Compound, Symmetry, Method, Remark, Theoretical TASK band gap indirectness (E_dir − Eg) [eV]
Cu2MgSnS4, I-42m, TASK, -, 0.00
BeHgGe2P4, I-4, TASK, -, 0.30
Dy2ZrS5, Pnma, TASK, 4f levels left out, 0.00
Ag2GeTeS2, Cmc21, TASK, -, 0.00